r2SCAN+U run on CuMgCoF6 [C2/c] finished: mean electron effective mass = 8.30 m_e
r2SCAN run on Rh2SiAs [Pmc21] finished: unscreened plasma energy of free electrons = 3.72 eV, least unscreened plasma energy over polarisations = 2.77 eV, lowest plasmon = 21.06 eV, sunlight absorbed by an opaque piece = 53 %, daylight through a 10 nm film = 22 %, width of hyperbolic range = 0.11 eV
r2SCAN shifted to the HSE06 gap run on Sr2MgH6 [P-3m1] finished: onset of direct absorption at 1 per μm = 4.33 eV, calculated onset above band gap = 0.60 eV, onset of direct absorption at 10 per μm = 4.60 eV, direct absorption at 589 nm = 0.00 per μm, efficiency of an ideal solar cell 0.5 μm thick by direct absorption = 0.0 %
r2SCAN run on YRh2Ir3 [P6/mmm] finished: states at the Fermi level per eV per atom of its element (Y 4d) = 0.34, states at the Fermi level per eV per atom of its element (Rh 4d) = 1.18, states at the Fermi level per eV per atom of its element (Ir 5d) = 1.05
r2SCAN run on FeCoNiAl [F-43m] finished: electrons per atom (filled shells, Al 3p) = 2.8, band centre from the Fermi level (filled shells, Al 3p) = -4.20 eV
r2SCAN run on Ba2Au3Si [Pmm2] finished: field gradient Vzz (Si) = -1.63 ×10²¹ V/m², field gradient's asymmetry (Si) = 0.60
r2SCAN+U+rVV10 run on KMn5Br12 [C2/m] finished: mean Bader charge (K) = 0.82 e, mean Bader charge (Mn) = 1.36 e, mean Bader charge (Br) = -0.64 e
r2SCAN+rVV10 run on ordered Sn3PSe1.5S0.5 [C2/m] finished: states at Fermi level with spin-orbit coupling = 0.37 per eV per atom